Calculated properties

compound, theory, calculated lowest direct band-gap energy E_dir [eV]
skutterudite iridium triantimonide, HSEsol, 0.651